We ran DFT (LDA) on a neutral vacancy on the Sn sublattice (site 7 of 9) in ordered Sn0.9Si0.1 [Cm] (supercell of 30 atoms, under tin-rich conditions) (remark: doubtful: it includes the strain energy of another functional's geometry) and found that its formation energy is 1.95 eV.